Calculations on Y4Ga3AlN8 [Pm] with DFT-PBE yield an average distance between Y and its 4 nearest neighbours of 2.253 angstrom.